DD-PBE0 on HSE06 geometries run on diamond cubic Si [Fd-3m], Co on Si's site, charge -1, spin 1, about Cs symmetry, nucleus: Si with 4 Si at 2.34 to 2.36 Å, 5.93 Å from the atom with the most spin finished: Voronoi spin population of the atom = 0.019 electrons